At the GGA-PBEsol level, oxygen replacing nitrogen (site 2 of 6) in HfZrTi₄N₆ (P3m1) (1-in-24 replacement) shows a substitution energy E_sub of -1.32 eV.
According to r²SCAN, bismuth replacing silver in Pd₂AgTe₄ (Fd3̄m) (1-in-8 replacement) (remark: doubtful) has a substitution energy E_sub of 0.54 eV.
According to GGA-PBEsol, phosphorus replacing sulfur (site 1 of 2) in Y₄CS₃ (I4/mmm) (1-in-12 replacement) has a substitution energy E_sub of 1.10 eV.
According to DFT-LDA, O substituting for N (next to 1 Al, 2 Ga and 1 In) in InGa5Al2N8 (C222) (1 in 16) (remark: doubtful: it includes the strain energy of another functional's geometry) has a substitution energy E_sub of -0.73 eV.
At the r²SCAN level, antimony replacing arsenic in Ca₂ZnNAs (P4/mmm) (1-in-6 replacement) shows a substitution energy E_sub of 0.44 eV.
At the HSE level, copper replacing silver in AgAl₃As₂Te₂ (P4̄m2) (1-in-4 replacement) (remark: doubtful: it includes the strain energy of another functional's geometry) shows a substitution energy E_sub of -0.06 eV.
According to r²SCAN, S substituting for I in Rb3OI (Pm-3m) (1 in 8) has a substitution energy E_sub of 1.07 eV.
According to GGA-PBEsol, hafnium replacing niobium (site 5 of 7) in Nb₁₃Pd₃ (Amm2) (1-in-26 replacement) has a substitution energy E_sub of -0.07 eV.